- interstitial O in amorphous In-Ga-Zn oxide (In:Ga:Zn = 10:1:1), at a site where it rests at charge 0 as a peroxide ion, with O bonded to In at 2.23 Å, In at 2.25 Å, and O bonded to Zn at 1.97 Å, In at 2.26 Å, In at 2.41 Å: HSE06 (relaxed in HSE06) (remark: a learned potential made the glass; not checked against measurements, and a related check on crystals missed; one site in one model) effective Hubbard correlation energy U of the defect -0.46 eV
- atomic Ru adsorbed on Al-terminated RuAl(100) precovered with 14.0 O per nm², 1.07 nm² cell: rev-vdW-DF2 (remark: the surface itself rearranges; an adsorbed atom has sunk below the surface; an adsorbed state may be short-lived; the layer has a lower arrangement that the search missed; may include a further rebuilding of the surface) minimum Ru-Ru bond length between adsorbate and surface 2.39 angstrom, nearest surface Al distance from adsorbate Ru 2.42 angstrom
- gaseous BiPh, name: phenylbismuth: r2SCAN-D4//ωB97X-D3(BJ) (remark: the singlet is spin-contaminated, so the true gap is probably about twice this) triplet-to-singlet electronic energy change 0.30 eV
- Si(111):H with one H on every atop site, band of the umbrella of CH3 bonded to Si (3 modes per cell) at the reacting site after the step Si-H* + SiMe3(NMe2) → Si-SiMe3* + HNMe2, simulation cell of 1.2 nm²: DFT-PBEsol (remark: not checked against measurements; the product may have lower forms; rough, from few k-points) absolute IR intensity A per cell (E ∥ surface, both directions summed) 34 km/mol
- α-cristobalite SiO2(101) with a single-silanol density of 4.9 nm⁻², band of the Mo-O stretch of OH bonded to Mo (one mode per cell) at the reacting site after the step O-MoCl4* + H2O + H2O → O-MoCl3(OH)* + HCl + H2O (earlier: MoCl5 binds at O-H and loses Cl as HCl), simulation cell of 1.6 nm²: r2SCAN+rVV10 (remark: such values missed their lab check in r2SCAN+rVV10; the product may have lower forms) ω_harm 705 cm^-1, harmonic wavenumber ν̃ of the deuterated analogue (D instead of H) 706 cm^-1
- zincblende AlP, phosphorus monovacancy (V_P), defect charge +3, concentration 1e20 cm⁻³, carrier-phonon scattering not included: PBEsol (partly with r2SCAN force constants) + T-matrix and Boltzmann transport (remark: the same calculation in r2SCAN missed its lab check on dopants that give free carriers; the defect's scattering is probably a little low; a lower structure may have been missed; this charge state may not be the stable one) drop in κ_lat at T = 300 K 62 %, 1/κ_defective − 1/κ_pristine at 300 K 20 m K/kW
- amorphous phase of InGaZnO4 (3 K/ps quench), O atom (neighbours Ga at 1.74 Å (which has 3 O), Zn at 1.95 Å (4 O), Zn at 2.00 Å (4 O); 3.03 Å from the defect) at an O vacancy (charge +2; the missing O was bonded to 1 In, 1 Ga and 1 Zn; nearest metals Zn at 2.2 Å, Ga at 2.5 Å, In at 2.7 Å, Ga at 3.2 Å and In at 3.4 Å): HSE06 on r2SCAN geometries (remark: such values missed their lab check; a learned potential made the glass) nuclear quadrupole coupling constant C_Q of ¹⁷O 5.84 MHz, electric field gradient asymmetry parameter 0.72
- substitutional Sn at the Co site 3.8 Å below the Si-terminated CoSi2(111) surface: r2SCAN+rVV10 on rescaled rev-vdW-DF2 geometries (remark: the same calculation in rev-vdW-DF2 missed its lab check on pure metals; the thin clean slab is slightly more stable with its upper planes slid; metastable, as a structure with a displaced host atom lies lower) substitution energy (Sn taken from solid α-Sn, Co returned to ferromagnetic solid Co) 3.90 eV